Simulation summary

We ran r2SCAN on Al$_{2}$ScZr$_{9}$ (No. 123) and found that its G-modulus is 47.3 GPa, its Young's modulus E is 122 GPa, its transverse contraction ratio is 0.28, its mass density is 5.83 g/cm^3, its bulk modulus is 93.6 GPa and its universal elastic anisotropy (A$_{U}$) is 0.57.